{"formula": "iron cobalt boride (FeCo2B)", "sg": "#62", "case": "dilute-limit As incorporation", "xc": "r²SCAN", "ΔH_sol(As) [eV]": 1.42, "enthalpy of dissolution per As atom at saturation [eV]": 1.83, "misfit volume of As [Å^3]": 10.9}
{"formula": "titanium germanide (TiGe)", "sg": "#62", "case": "dilute-limit As incorporation", "xc": "r²SCAN", "ΔH_sol(As) [eV]": -0.12, "enthalpy of dissolution per As atom at saturation [eV]": 0.67, "misfit volume of As [Å^3]": 0.4}
{"formula": "manganese iron germanide (Mn2FeGe5)", "sg": "#118", "case": "dilute-limit As incorporation", "xc": "r²SCAN", "ΔH_sol(As) [eV]": 0.22, "enthalpy of dissolution per As atom at saturation [eV]": 0.80, "misfit volume of As [Å^3]": 6.2}
{"formula": "B3Co10Ge", "sg": "#225", "case": "dilute-limit As incorporation", "xc": "r²SCAN", "ΔH_sol(As) [eV]": -0.13, "enthalpy of dissolution per As atom at saturation [eV]": 0.33, "misfit volume of As [Å^3]": 0.1}